First-principles data

- orthorhombic ordered InP0.5As0.5 (Pmn21): r2SCAN meta-GGA (remark: without LO-TO splitting) highest zone-center phonon 319 cm-1
- hexagonal Mo2NiPt3 (P-6m2): r2SCAN meta-GGA (remark: without LO-TO splitting) highest zone-center phonon 240 cm-1
- hexagonal AuBaGe (P-6m2): HSE06 hybrid DFT (remark: without LO-TO splitting) highest zone-center phonon 169 cm-1
- rhombohedral CaAl2S4 (calcium thioaluminate) (R-3m): MACE-MPA-0+D3(BJ) (machine-learned potential) (remark: without LO-TO splitting) highest zone-center phonon 588 cm-1